Formula  Symmetry  System  Theory  Density of states within about 0.4 eV of the Fermi level [states/eV per atom]  Energy relative to the unstrained cell [meV/atom]  Shear stress [GPa]
ordered ZrAs$_{1.25}$P$_{0.75}$  Pm, monoclinic  +0.75% shear strain between [010] and [100]  LDA  0.188  0.377  0.911